alluaudite-type NaCu4(AsO4)3; HSE06; computed least direct gap 3.85 eV
MoO2Cl2 (Pmm2); HSE06; computed least direct gap 2.37 eV; computed band gap with spin-orbit coupling 2.33 eV
NbMoBr6Cl4 (P1); r2SCAN+U+rVV10; computed least direct gap 0.79 eV
Na4LiIO6 (C2/m); r2SCAN; computed least direct gap 3.25 eV; computed band gap with spin-orbit coupling 2.97 eV